Simulation summary

r2SCAN+rVV10 run on Y₄InAsTe₂ (space group P2/m, monoclinic) finished: permittivity at 633 nm (ε1) = 4.5, permittivity at 633 nm (ε2) = 8.6
r2SCAN run on TiIn2 (space group P4/mmm) finished: permittivity at 633 nm (ε1) = 5.6, permittivity at 633 nm (ε2) = 17
r2SCAN run on LuGa (space group Cmcm, orthorhombic) finished: permittivity at 633 nm (ε1) = 1.2, permittivity at 633 nm (ε2) = 14
r2SCAN run on ScZr2Ti2 (space group P4/mbm) finished: permittivity at 633 nm (ε1) = -2.3, permittivity at 633 nm (ε2) = 28
r2SCAN run on LaPt₂Sn₂ (space group P2₁/m, monoclinic) finished: permittivity at 633 nm (ε1) = -3.3, permittivity at 633 nm (ε2) = 16
r2SCAN run on Ni₄Zn₃Sn (space group I4/mmm, tetragonal) finished: permittivity at 633 nm (ε1) = -5.8, permittivity at 633 nm (ε2) = 11
r2SCAN run on YNiSb (space group P63mc) finished: permittivity at 633 nm (ε1) = 15, permittivity at 633 nm (ε2) = 32
r2SCAN run on Ti₄NiRh (space group P4/mmm, tetragonal) finished: permittivity at 633 nm (ε1) = 1.7, permittivity at 633 nm (ε2) = 30
r2SCAN run on SmAgPb (space group P6₃mc, hexagonal) finished: permittivity at 633 nm (ε1) = 4.6, permittivity at 633 nm (ε2) = 30
r2SCAN run on BaZn₃Ga₂ (space group C2/m, monoclinic) finished: permittivity at 633 nm (ε1) = 2.6, permittivity at 633 nm (ε2) = 33
r2SCAN run on HfCuZn₂ (space group Cmcm, orthorhombic) finished: permittivity at 633 nm (ε1) = -3.5, permittivity at 633 nm (ε2) = 13
r2SCAN run on La₃AcH₈ (space group Pm3̄m, cubic) finished: permittivity at 633 nm (ε1) = 3.5, permittivity at 633 nm (ε2) = 10
r2SCAN+rVV10 run on La₅YSe₆ (space group C2/m, monoclinic) finished: permittivity at 633 nm (ε1) = -1.8, permittivity at 633 nm (ε2) = 2.6
r2SCAN run on Hf₃Ru₄Zn (space group P4/mmm, tetragonal) finished: permittivity at 633 nm (ε1) = 14, permittivity at 633 nm (ε2) = 20
r2SCAN run on Nb6WPt (space group I4/mmm) finished: permittivity at 633 nm (ε1) = -11, permittivity at 633 nm (ε2) = 31
r2SCAN run on Hf4SiC2S (space group P-6m2) finished: permittivity at 633 nm (ε1) = -2.9, permittivity at 633 nm (ε2) = 20